| Formula | Space group | Method | Remark | ω_max(Γ) [1/cm] |
|---|---|---|---|---|
| BaPbHgO₂Br₂ | Cm | DFT (PBEsol) | without LO-TO splitting | 560 |
| CdZn3Se2Te2 | R3m | DFT (PBEsol) | without LO-TO splitting | 223 |
| yttrium gallium selenide (YGaSe₂) | R3̄m | DFT (PBEsol) | without LO-TO splitting | 207 |
| potassium sodium thorium oxide (K₂Na₂ThO₄) | C2/m | DFT (PBEsol) | without LO-TO splitting | 520 |